{"compound": "Bi1 Na1 Se1 Te1", "space_group": "R3m, rhombohedral", "system": "(11-20) surface, 8.7 Å film", "method": "DFT-HSE06", "electron affinity [eV]": 3.37}
{"compound": "WMo", "system": "(001) film, about 13 Å thick ({110} on the underlying cubic axes), with Nb for the outermost Mo", "method": "WC", "remark": "doubtful: the average over energy may be far from the value at the Fermi level itself, and can even change the other way", "near-Fermi-level density of states (DOS, window half-width ≈ 0.2 eV) [states/eV per atom]": 0.728}
{"compound": "ordered Mg0.5Cd0.5Te", "space_group": "P3m1, trigonal", "method": "PET-OMat-S (machine-learned potential)", "mean atomic volume [Å³ per atom]": 35.4}
{"compound": "Lu4O3S3", "space_group": "Pm", "method": "DFT-r2SCAN", "remark": "doubtful: it includes the strain energy of another functional's geometry", "heat of formation [eV/atom]": -3.03}
{"compound": "Cu1 La1 O1 S1", "space_group": "P-6m2, hexagonal", "system": "(11-20) surface, 4.0 Å film", "method": "DFT-PBE", "ionization potential [eV]": 3.86}
{"compound": "Ba2SnPbO6", "space_group": "Fm-3m", "method": "DFT-PBE", "remark": "doubtful: it includes the strain energy of another functional's geometry", "heat of formation [eV/atom]": -1.90}
{"compound": "Pb3 S1 Se2", "space_group": "I4/mmm, tetragonal", "system": "As replacing Se (As_Se), 1 in 10", "method": "DFT-r2SCAN", "unit cell dimension a [Å]": 4.312, "unit cell dimension c [Å]": 18.27, "mean dopant-site bond length (CN = 6) [Å]": 2.978, "relative change in volume per atom [%]": -0.926}
{"compound": "Pb1 Sb2 Te4", "space_group": "R-3m, rhombohedral", "system": "nanosheet, 2 layers", "method": "r²SCAN+rVV10", "computed band-gap energy [eV]": 0.62}